{"formula": "a free-standing (001) film of 6 cation layers cut from monoclinic (P21/c) ZrO2", "case": "at +3% biaxial strain, bare", "xc": "HSE06 on r²SCAN+rVV10 geometries", "remark": "not checked against measurements", "surface energy (mean of both faces, relative to the equally strained crystal) [J/m²]": 1.4, "energy relative to the bulk monoclinic (P21/c) phase without strain [meV per cation]": 511.2, "energy of the equally strained crystal that it was cut from relative to the bulk monoclinic (P21/c) phase without strain [meV per cation]": 87.0, "magnitude of the difference between its faces' vacuum levels [eV]": 0.00}
{"formula": "T-phase (P42/nmc) Hf₀.₅Zr₀.₅O₂ (110) film with 6 layers of metal ions and vacuum on both sides", "case": "indices in the a, b, c = 3.6, 3.6, 5.2 Å setting, Hf/Zr alternating plane by plane, after adsorption of 2 H₂O per side per 26 Å² cell", "xc": "HSE06 on r²SCAN+rVV10 geometries", "remark": "the same calculation in r2SCAN+rVV10 missed its lab check; it may have no barrier to the lower form; only metastable", "surface energy (mean of both faces, relative to the crystal and free H2O at 0 K) [J/m²]": -0.1, "energy change from the bare film (per H2O taken up, negative if favorable) [eV]": -1.588}
{"formula": "a free-standing (100) film of 6 cation layers cut from antipolar orthorhombic (Pbca) HfO2", "case": "indexed on a 10.0 × 5.2 × 5.0 Å cell, with 2 HCl taken up on each face per 26 Å² cell", "xc": "one-shot HSE06 on r²SCAN+rVV10 orbitals and geometries", "remark": "not checked against measurements", "surface energy (mean of both faces, relative to the crystal and free HCl at 0 K) [J/m²]": -0.1, "energy relative to the bulk monoclinic (P21/c) phase and free HCl at 0 K [meV per cation]": 29.9, "energy of the crystal that it was cut from relative to the bulk monoclinic (P21/c) phase [meV per cation]": 56.9, "energy change from the bare film (per HCl taken up, negative if favorable) [eV]": -1.688}
{"formula": "a free-standing (101) film of 5 cation layers cut from rutile (P42/mnm) TiO2", "case": "bare", "xc": "r²SCAN+rVV10", "remark": "not checked against measurements", "surface energy (mean of both faces) [J/m²]": 1.5, "magnitude of the difference between its faces' vacuum levels [eV]": 0.01}
{"formula": "unsupported slab model of β-Ga₂O₃(001) built from 5 cation layers of the C2/m crystal", "case": "indices in the a, b, c = 12.2, 3.0, 5.8 Å setting, adsorbate-free", "xc": "LDA on r²SCAN+rVV10 geometries", "remark": "not checked against measurements", "surface energy (mean of both faces) [J/m²]": 1.6, "energy relative to the bulk β (C2/m) phase [meV per cation]": 379.4, "magnitude of the difference between its faces' vacuum levels [eV]": 0.12}
{"formula": "molybdenum silicide MoSi₂", "sg": "I4/mmm", "case": "(001) face, outer planes as cut: Si/Mo/Si/Si at depths of 0.0/1.3/2.6/3.9 Å, axes: 3.2 × 3.2 × 7.9 Å", "xc": "r²SCAN+rVV10//rev-vdW-DF2", "remark": "not checked against measurements", "surface energy [J/m²]": 2.7}
{"formula": "Cu-Al compound CuAl", "sg": "C2/m", "case": "(111) face, outer planes as cut: AlCu/Cu/Al2/Cu2 at depths of 0.0/0.3/1.1/1.4 Å, axes: 12.1 × 4.1 × 6.9 Å", "xc": "RPBE//rev-vdW-DF2", "remark": "not checked against measurements", "surface energy [J/m²]": 1.2}
{"formula": "a free-standing (110) film of 5 cation layers cut from α-PbO2-type (Pbcn) SnO2", "case": "indexed on a 4.7 × 5.7 × 5.2 Å cell, bare", "xc": "r²SCAN+rVV10", "remark": "not checked against measurements", "surface energy (mean of both faces) [J/m²]": 1.7, "energy relative to the bulk rutile (P42/mnm) phase [meV per cation]": 457.5, "energy of the crystal that it was cut from relative to the bulk rutile (P42/mnm) phase [meV per cation]": 41.3, "magnitude of the difference between its faces' vacuum levels [eV]": 0.00}
{"formula": "Ir-Al compound IrAl", "sg": "Pm3̄m", "case": "(111) face, outer planes as cut: Ir/Al/Ir/Al at depths of 0.0/0.9/1.7/2.6 Å", "xc": "rev-vdW-DF2", "remark": "not checked against measurements", "surface energy (at mid-range chemical potentials) [J/m²]": 3.0, "surface energy (Al-poor limit) [J/m²]": 2.6, "surface energy (Al-rich limit) [J/m²]": 3.4}
{"formula": "a free-standing (0001) film of 3 cation layers cut from wurtzite (P63mc) ZnO", "case": "2×2 cell, with 2 × (OH⁻ added on the positive face and H⁺ added on the negative face) per 36 Å² cell", "xc": "HSE06 on r²SCAN+rVV10 geometries", "remark": "not checked against measurements", "surface energy (mean of both faces, relative to the crystal and free H2O at 0 K) [J/m²]": 0.4, "energy relative to the bulk wurtzite (P63mc) phase and free H2O at 0 K [meV per cation]": 167.5}
{"formula": "nickel silicide NiSi₂", "case": "(553) face, fluorite structure, unreconstructed, terrace ending in a whole Si-Ni-Si layer, vicinal to (111), third lowest-energy edge termination in PBEsol at midway chemical potentials, whose least coordinated atom is Si with 4 neighbours, with 1 more Si atom per period than the crystal and its terraces would have", "xc": "GGA-PBEsol", "remark": "not checked against measurements", "surface energy (chemical potentials midway between the pure elements' limits) [J/m²]": 1.5}
{"formula": "Ni2Si", "sg": "Pnma", "case": "(111) surface, outer planes as cut: Ni/Ni/Ni/Ni at depths of 0.0/0.2/0.3/0.5 Å, axes: 5.0 × 3.7 × 7.0 Å", "xc": "optB88-vdW//rev-vdW-DF2", "remark": "not checked against measurements", "surface energy (at mid-range chemical potentials) [J/m²]": 2.3}
{"formula": "titanium nitride TiN", "sg": "Fm3̄m", "case": "(375) face, unreconstructed, vicinal to N-ended (111), lowest-energy edge termination in PBEsol at midway chemical potentials, whose least coordinated atom is N with 3 neighbours, with 1 fewer N atom per period than the crystal and its terraces would have", "xc": "r²SCAN+rVV10 on rescaled PBEsol geometries", "remark": "not checked against measurements", "surface energy (chemical potentials midway between the pure elements' limits) [J/m²]": 3.0}
{"formula": "freestanding (100)-oriented film of rocksalt MgO (Fm-3m, 8 cation layers thick)", "case": "(2×2) surface cell, 2 × (O → NH) substitution per face per 35 Å²", "xc": "r²SCAN on r²SCAN+rVV10 geometries", "remark": "not checked against measurements", "surface energy (mean of both faces, relative to the crystal and free NH3 and H2O at 0 K) [J/m²]": 2.7, "energy relative to the bulk rock salt (Fm-3m) phase and free NH3 and H2O at 0 K [meV per cation]": 374.2, "energy change from the bare film (per O replaced by NH, taking up NH3 and giving off H2O, negative if favorable) [eV]": 1.793}
{"formula": "Rh", "sg": "Fm-3m", "case": "(401) surface, unreconstructed, vicinal to (100)", "xc": "RPBE on rescaled PBEsol geometries", "remark": "not checked against measurements", "surface energy [J/m²]": 2.3}
{"formula": "Ni-Al compound NiAl", "sg": "Pm3̄m", "case": "(210) face, outer planes as cut: Al/Ni/Al/Ni at depths of 0.0/0.6/1.3/1.9 Å", "xc": "rev-vdW-DF2", "remark": "not checked against measurements", "surface energy (at mid-range chemical potentials) [J/m²]": 2.0, "surface energy (Al-poor limit) [J/m²]": 2.1, "surface energy (Al-rich limit) [J/m²]": 1.9}